- bulk MnCl2 crystal [R-3m], etch reaction MnCl2(s) + 2 CH3SH(g) → Mn(SCH3)2(g) + 2 HCl(g): r2SCAN+rVV10 energy of the overall reaction per atom removed 3.77 eV